First-principles data

| crystal | symmetry | system | method | result |
|---|---|---|---|---|
| Nb4W2C5 | C2 | Se substituting for C (site 4 of 5), 1 in 15 | hybrid DFT (HSE06) | density of electronic states g(E) within roughly 0.4 eV on either side of the Fermi level 0.329 states/eV per atom |
| LaSnBi2 | No. 123 | - | DFT (PBEsol) | density of electronic states g(E) within roughly 0.4 eV on either side of the Fermi level 0.633 states/eV per atom |
| IrPd7 | No. 225 | - | MS1 | density of electronic states g(E) within roughly 0.4 eV on either side of the Fermi level 1.510 states/eV per atom |
| MgNi2AsO6 | No. 146 | - | DFT (r2SCAN) | density of electronic states g(E) within roughly 0.4 eV on either side of the Fermi level 0.223 states/eV per atom; spin polarization around the Fermi energy 99.68 %; largest local magnetic moment (spin contribution) 1.473 μ_B |
| Ti7CuAl6 | No. 10 | - | mBEEF | density of electronic states g(E) within roughly 0.4 eV on either side of the Fermi level 0.841 states/eV per atom |
| Ag3Cu2InSn2 | Pm | Cd substituting for Ag (next to 2 Ag, 4 Cu, 2 In and 3 Sn), 1 in 12 | DFT (PBEsol) | density of electronic states g(E) within roughly 0.4 eV on either side of the Fermi level 0.316 states/eV per atom |
| UNi4Zn | No. 216 | neutral nickel vacancy defect (Vac_Ni), 24-atom simulation cell | optB86b-vdW | density of electronic states g(E) within roughly 0.4 eV on either side of the Fermi level 1.290 states/eV per atom |
| TaNbCN | No. 156 | neutral tantalum vacancy defect (Vac_Ta) (next to 3 C and 3 N), 48-atom simulation cell | SCAN+rVV10 | density of electronic states g(E) within roughly 0.4 eV on either side of the Fermi level 0.347 states/eV per atom |
| Au8AgZn6 | No. 148 | - | HSE12s | density of electronic states g(E) within roughly 0.4 eV on either side of the Fermi level 0.240 states/eV per atom |
| LaMnNP | No. 129 | yttrium substituting for lanthanum (Y_La), site fraction 1/8 | DFT (PBEsol) | density of electronic states g(E) within roughly 0.4 eV on either side of the Fermi level 0.435 states/eV per atom; spin polarization around the Fermi energy -14.65 %; net spin magnetization integrated over the cell 11.75 μ_B; largest local magnetic moment (spin contribution) 1.489 μ_B |
| Mo6BiSe8 | R-3 | neutral Se vacancy (3-fold site), 30-atom cell | hybrid DFT (HSE06) | density of electronic states g(E) within roughly 0.4 eV on either side of the Fermi level 0.255 states/eV per atom |
| CoPd7 | No. 225 | neutral palladium vacancy defect (Vac_Pd) (next to 12 Pd), 32-atom simulation cell | DFT (PBEsol) | density of electronic states g(E) within roughly 0.4 eV on either side of the Fermi level 1.487 states/eV per atom; spin polarization around the Fermi energy -35.83 %; net spin magnetization integrated over the cell 16.86 μ_B; largest local magnetic moment (spin contribution) 2.175 μ_B |
| NbMo5PtAg | No. 25 | indium substituting for silver (In_Ag), site fraction 1/4 | hybrid DFT (HSE06) | density of electronic states g(E) within roughly 0.4 eV on either side of the Fermi level 0.709 states/eV per atom |
| RuPt4NiGe4 | Amm2 | neutral Pt vacancy (site 2 of 2), 30-atom cell | DFT (PBEsol) | density of electronic states g(E) within roughly 0.4 eV on either side of the Fermi level 0.482 states/eV per atom |
| HfTiRh6In4 | No. 38 | - | BLYP | density of electronic states g(E) within roughly 0.4 eV on either side of the Fermi level 0.514 states/eV per atom |
| Ta2FeIr2NiZn2 | No. 115 | neutral zinc-on-tantalum antisite defect (Zn_Ta), 32-atom simulation cell | DFT (r2SCAN) | density of electronic states g(E) within roughly 0.4 eV on either side of the Fermi level 0.408 states/eV per atom; spin polarization around the Fermi energy -6.71 %; net spin magnetization integrated over the cell 4.841 μ_B; largest local magnetic moment (spin contribution) 2.186 μ_B |
| Hf3ZrAl2 | P-3m1 | - | DFT (r2SCAN) | density of electronic states g(E) within roughly 0.4 eV on either side of the Fermi level 0.806 states/eV per atom; Hill shear modulus 64.99 GPa; Young's modulus (Voigt–Reuss–Hill average) 164.1 GPa; mixing energy relative to Zr2Al and Hf2Al in the P63/mmc structure 4.200 meV atom⁻¹; ν (Hill average) 0.263; longitudinal acoustic velocity (polycrystalline average) 4.622 km/s |
| Zr2Pt3S5Se5 | No. 156 | neutral selenium vacancy defect (Vac_Se) (site 5 of 5), 45-atom simulation cell | rVV10 | density of electronic states g(E) within roughly 0.4 eV on either side of the Fermi level 0.254 states/eV per atom |
| Rh2Si | Pnma | Ga substituting for Si, 1 in 8 | DFT (PBEsol) | density of electronic states g(E) within roughly 0.4 eV on either side of the Fermi level 0.663 states/eV per atom |
| InCoTiSe3 | No. 11 | neutral indium vacancy defect (Vac_In), 36-atom simulation cell | DFT (PBEsol) | density of electronic states g(E) within roughly 0.4 eV on either side of the Fermi level 0.539 states/eV per atom; spin polarization around the Fermi energy -16.76 %; net spin magnetization integrated over the cell 6.795 μ_B; largest local magnetic moment (spin contribution) 1.004 μ_B |
| Sr3Ti2O6 | No. 139 | - | DFT (PBEsol) | density of electronic states g(E) within roughly 0.4 eV on either side of the Fermi level 0.372 states/eV per atom; Hill shear modulus 68.02 GPa; Young's modulus (Voigt–Reuss–Hill average) 173.0 GPa; single-crystal elastic constant C11 247.2 GPa; single-crystal elastic constant C12 111.8 GPa; single-crystal elastic constant C13 70.29 GPa |
| Ta3Ru | No. 225 | - | hybrid DFT (HSE06) | density of electronic states g(E) within roughly 0.4 eV on either side of the Fermi level 0.571 states/eV per atom |
| Hf6RhSn2 | P-62m | - | SCAN | density of electronic states g(E) within roughly 0.4 eV on either side of the Fermi level 0.789 states/eV per atom |
| RhCo2Al3 | No. 123 | - | hybrid DFT (HSE06) | density of electronic states g(E) within roughly 0.4 eV on either side of the Fermi level 0.255 states/eV per atom; spin polarization around the Fermi energy 16.94 %; largest local magnetic moment (spin contribution) 0.892 μ_B |